r²SCAN run on diamond cubic silicon, substitutional W impurity (W_Si), net spin moment: 2 μB for charge 0, 1 μB for charge -1 (remark: one charge would lose its carrier to a band; such values missed their lab check) finished: reorganization energy in charge state 0, from the optimized geometry of charge state -1 = 0.04 eV, Huang–Rhys S of the final charge state 0 after a vertical transition at the geometry of charge state -1 = 1.2, effective phonon energy ħΩ in charge state 0, along the 0/-1 configuration coordinate = 34 meV, reorganization energy in charge state -1, from the optimized geometry of charge state 0 = 0.04 eV, Huang–Rhys S of the final charge state -1 after a vertical transition at the geometry of charge state 0 = 1.2, effective phonon energy ħΩ in charge state -1, along the 0/-1 configuration coordinate = 34 meV
r²SCAN run on α-alumina (R-3c, #167), S atom occupying an O lattice site (S_O), net spin moment: 1 μB for charge +1, 0 μB for charge 0 (remark: one charge is never the lowest (negative U); such values missed their lab check) finished: reorganization energy in charge state +1, from the optimized geometry of charge state 0 = 1.01 eV, Huang–Rhys S of the final charge state +1 after a vertical transition at the geometry of charge state 0 = 14, effective phonon energy ħΩ in charge state +1, along the +1/0 configuration coordinate = 60 meV, reorganization energy in charge state 0, from the optimized geometry of charge state +1 = 1.16 eV, Huang–Rhys S of the final charge state 0 after a vertical transition at the geometry of charge state +1 = 15, effective phonon energy ħΩ in charge state 0, along the +1/0 configuration coordinate = 67 meV
r²SCAN run on wurtzite aluminum nitride (P63mc, #186), Al monovacancy next to an Y atom occupying an Al lattice site (V_Al–Y_Al), net spin moment: 3 μB for charge 0, 2 μB for charge -1 (remark: the spin is unsure; such values missed their lab check) finished: reorganization energy in charge state 0, from the optimized geometry of charge state -1 = 0.43 eV, Huang–Rhys S of the final charge state 0 after a vertical transition at the geometry of charge state -1 = 11, effective phonon energy ħΩ in charge state 0, along the 0/-1 configuration coordinate = 26 meV, reorganization energy in charge state -1, from the optimized geometry of charge state 0 = 0.51 eV, Huang–Rhys S of the final charge state -1 after a vertical transition at the geometry of charge state 0 = 12, effective phonon energy ħΩ in charge state -1, along the 0/-1 configuration coordinate = 31 meV
r²SCAN run on beta-silicon nitride, Ge atom occupying a N lattice site (Ge_N), N site, CN = 3 (Si), d_avg = 1.74 Å, M = 0 μB (q = +3), 1 μB (q = +2), metastable at q = +2 (remark: it has rearranged away from the named sites; one charge is never the lowest (negative U); such values missed their lab check) finished: reorganization energy in charge state +3, from the optimized geometry of charge state +2 = 0.95 eV, Huang–Rhys S of the final charge state +3 after a vertical transition at the geometry of charge state +2 = 39, effective phonon energy ħΩ in charge state +3, along the +3/+2 configuration coordinate = 20 meV, reorganization energy in charge state +2, from the optimized geometry of charge state +3 = 1.16 eV, Huang–Rhys S of the final charge state +2 after a vertical transition at the geometry of charge state +3 = 38, effective phonon energy ħΩ in charge state +2, along the +3/+2 configuration coordinate = 26 meV
HSE run on diamond-cubic germanium, H at an interstitial site next to a Ge vacancy (H_i–V_Ge), net spin moment: 0 μB for charge -1, 1 μB for charge -2 (remark: the spin is unsure; such values missed their lab check) finished: reorganization energy in charge state -1, from the optimized geometry of charge state -2 = 0.05 eV, Huang–Rhys S of the final charge state -1 after a vertical transition at the geometry of charge state -2 = 5.5, effective phonon energy ħΩ in charge state -1, along the -1/-2 configuration coordinate = 9 meV, reorganization energy in charge state -2, from the optimized geometry of charge state -1 = 0.08 eV, Huang–Rhys S of the final charge state -2 after a vertical transition at the geometry of charge state -1 = 9.1, effective phonon energy ħΩ in charge state -2, along the -1/-2 configuration coordinate = 9 meV
HSE run on polar orthorhombic hafnium oxide (Pca21, #29), Hf monovacancy (V_Hf), net spin moment: 0 μB for charge 0, 1 μB for charge -1 (remark: the same atoms are lower as another defect; a lower electronic state was found; such values missed their lab check) finished: reorganization energy in charge state 0, from the optimized geometry of charge state -1 = 2.41 eV, reorganization energy in charge state -1, from the optimized geometry of charge state 0 = 4.17 eV
DD-r2SCAN run on zincblende SiGe, Mn atom occupying a Si lattice site (Mn_Si), ordered compound, not a random alloy, M_tot(q = +1) = 2 μB, M_tot(q = 0) = 3 μB (remark: may be a broken-symmetry spin state; such values missed their lab check) finished: reorganization energy in charge state +1, from the optimized geometry of charge state 0 = 0.07 eV, Huang–Rhys S of the final charge state +1 after a vertical transition at the geometry of charge state 0 = 4.4, effective phonon energy ħΩ in charge state +1, along the +1/0 configuration coordinate = 16 meV, reorganization energy in charge state 0, from the optimized geometry of charge state +1 = 0.04 eV, Huang–Rhys S of the final charge state 0 after a vertical transition at the geometry of charge state +1 = 2.5, effective phonon energy ħΩ in charge state 0, along the +1/0 configuration coordinate = 16 meV
HISS run on monoclinic IGZO (InGaZnO4) (P2/m, #10), oxygen–gallium divacancy (V_O–V_Ga), ordered-cation cell, O site, neighbours 2 Ga + 2 Zn, d_avg = 2.03 Å, M = 1 μB (q = +2), M = 2 μB (q = +1), metastable at q = +1 (remark: one charge is never the lowest (negative U); from an extrapolated curve; such values missed their lab check) finished: reorganization energy in charge state +1, from the optimized geometry of charge state +2 = 1.19 eV, Huang–Rhys S of the final charge state +1 after a vertical transition at the geometry of charge state +2 = 47
HSE run on β-gallium oxide, C atom occupying an O lattice site (C_O), O site with 3 Ga ligands, mean bond length 1.87 Å, net spin moment 0 μB when the charge is 0 and 1 μB when it is -1 (remark: from an extrapolated curve; such values missed their lab check) finished: reorganization energy in charge state -1, from the optimized geometry of charge state 0 = 2.70 eV
HISS run on 4H-silicon carbide, B at an interstitial site (B_i), spin magnetic moments of 0 and 1 μB in charge states +3 and +2, respectively, metastable in charge state +2 (remark: from an extrapolated curve; such values missed their lab check) finished: reorganization energy in charge state +2, from the optimized geometry of charge state +3 = 1.65 eV
DD-r2SCAN run on wurtzite gallium nitride, N monovacancy next to a Ca atom occupying a Ga lattice site (V_N–Ca_Ga), net spin moment: 0 μB for charge +2, 1 μB for charge +1 (remark: such values missed their lab check) finished: reorganization energy in charge state +2, from the optimized geometry of charge state +1 = 0.84 eV, Huang–Rhys S of the final charge state +2 after a vertical transition at the geometry of charge state +1 = 37, effective phonon energy ħΩ in charge state +2, along the +2/+1 configuration coordinate = 20 meV, reorganization energy in charge state +1, from the optimized geometry of charge state +2 = 0.93 eV, Huang–Rhys S of the final charge state +1 after a vertical transition at the geometry of charge state +2 = 38, effective phonon energy ħΩ in charge state +1, along the +2/+1 configuration coordinate = 22 meV
HISS run on tetragonal hafnium silicate (HfSiO4) (I41/amd, #141), Si monovacancy (V_Si), spin magnetic moments of 1 and 2 μB in charge states -1 and -2, respectively, metastable in charge state -2 (remark: one charge is never the lowest (negative U); a lower electronic state was found; such values missed their lab check) finished: reorganization energy in charge state -1, from the optimized geometry of charge state -2 = 1.24 eV, Huang–Rhys S of the final charge state -1 after a vertical transition at the geometry of charge state -2 = 42, effective phonon energy ħΩ in charge state -1, along the -1/-2 configuration coordinate = 24 meV, reorganization energy in charge state -2, from the optimized geometry of charge state -1 = 1.09 eV, Huang–Rhys S of the final charge state -2 after a vertical transition at the geometry of charge state -1 = 39, effective phonon energy ħΩ in charge state -2, along the -1/-2 configuration coordinate = 22 meV
HSE run on m-zirconia, Zr monovacancy (V_Zr), spin magnetic moments of 0 and 1 μB in charge states -2 and -3, respectively, metastable in charge state -3 (remark: one charge is never the lowest (negative U); from an extrapolated curve; such values missed their lab check) finished: reorganization energy in charge state -2, from the optimized geometry of charge state -3 = 3.17 eV, reorganization energy in charge state -3, from the optimized geometry of charge state -2 = 4.25 eV
DD-r2SCAN run on alpha-quartz silica, Pt at an interstitial site (Pt_i), net spin moment: 0 μB for charge +2, 1 μB for charge +1 (remark: a lower electronic state was found; such values missed their lab check) finished: reorganization energy in charge state +2, from the optimized geometry of charge state +1 = 1.54 eV, Huang–Rhys S of the final charge state +2 after a vertical transition at the geometry of charge state +1 = 58, effective phonon energy ħΩ in charge state +2, along the +2/+1 configuration coordinate = 22 meV, reorganization energy in charge state +1, from the optimized geometry of charge state +2 = 1.99 eV, Huang–Rhys S of the final charge state +1 after a vertical transition at the geometry of charge state +2 = 100, effective phonon energy ħΩ in charge state +1, along the +2/+1 configuration coordinate = 17 meV
DD-r2SCAN run on CuAu-I ordered GaInAs2 (P-4m2, #115), Ir atom occupying a Ga lattice site (Ir_Ga), net spin moment: 0 μB for charge +2, 1 μB for charge +1 (remark: such values missed their lab check) finished: reorganization energy in charge state +2, from the optimized geometry of charge state +1 = 0.14 eV, Huang–Rhys S of the final charge state +2 after a vertical transition at the geometry of charge state +1 = 11, effective phonon energy ħΩ in charge state +2, along the +2/+1 configuration coordinate = 11 meV, reorganization energy in charge state +1, from the optimized geometry of charge state +2 = 0.14 eV, Huang–Rhys S of the final charge state +1 after a vertical transition at the geometry of charge state +2 = 11, effective phonon energy ħΩ in charge state +1, along the +2/+1 configuration coordinate = 12 meV
r2SCAN+rVV10 with HSE06 band edges run on In3AlAs4 (P-43m), interstitial Co, an ordered alloy (remark: a lower state may be missing; a charge may not be stable; unreliable, as a larger cell changes the relaxation energy greatly) finished: reorganisation energy λ for electron capture by a centre of charge +2 = 0.14 eV, mean energy of the phonons coupled to electron capture by a center of charge +2 = 21 meV
r²SCAN run on hexagonal lanthanum oxide (P-3m1, #164), Mn atom occupying a La lattice site (Mn_La), spin magnetic moments of 3 and 4 μB in charge states +1 and 0, respectively, metastable in charge state 0 (remark: one charge is never the lowest (negative U); such values missed their lab check) finished: reorganization energy in charge state +1, from the optimized geometry of charge state 0 = 1.29 eV, Huang–Rhys S of the final charge state +1 after a vertical transition at the geometry of charge state 0 = 33, effective phonon energy ħΩ in charge state +1, along the +1/0 configuration coordinate = 35 meV, reorganization energy in charge state 0, from the optimized geometry of charge state +1 = 1.43 eV, Huang–Rhys S of the final charge state 0 after a vertical transition at the geometry of charge state +1 = 39, effective phonon energy ħΩ in charge state 0, along the +1/0 configuration coordinate = 33 meV
HISS run on cubic carbon (C) (Fd-3m, #227), substitutional Mo impurity (Mo_C), net spin moment: 0 μB for charge +2, 1 μB for charge +1 (remark: such values missed their lab check) finished: reorganization energy in charge state +2, from the optimized geometry of charge state +1 = 1.12 eV, Huang–Rhys S of the final charge state +2 after a vertical transition at the geometry of charge state +1 = 26, effective phonon energy ħΩ in charge state +2, along the +2/+1 configuration coordinate = 42 meV, reorganization energy in charge state +1, from the optimized geometry of charge state +2 = 0.67 eV, Huang–Rhys S of the final charge state +1 after a vertical transition at the geometry of charge state +2 = 25, effective phonon energy ħΩ in charge state +1, along the +2/+1 configuration coordinate = 27 meV